When Li4Ti2SiGeO10 in P-4m2 is calculated with MACE-MPA-0 (machine-learned potential) (remark: doubtful: the cell and its end members may not have kept one structure), the ΔH_mix relative to Li2TiGeO5 (P4/nmm) and Li2TiSiO5 (P4/nmm) is 1.497 meV atom⁻¹.